First-principles data

Within PET-OMAD-S (machine-learned potential), GaInPSb [P3m1] ((0001) in-plane biaxial strain of +1.6%, no out-of-plane cell relaxation) is found to have a ΔE vs. the undeformed cell of 4.644 meV per atom and an average in-plane normal stress (+ tensile, − compressive) of 1.652 GPa.

Ag3CdSnZn3 [Pmm2] ((100) in-plane biaxial strain of +1.6%, no out-of-plane cell relaxation) was studied in GGA-PBEsol (remark: doubtful), where its ΔE vs. the undeformed cell equals 5.523 meV per atom.